1. polar orthorhombic (Pca21) HfO2 with Sr on 3.12% of the cation sites and compensating vacancies on 1.56% of the O sites, (111) layer biaxially strained by +3%, one Hf31SrO63 quasirandom cell, no configurational averaging: r2SCAN+rVV10 average Bader charge per Sr atom 1.59 e, average Bader charge per Hf atom 2.73 e, average Bader charge per O atom -1.37 e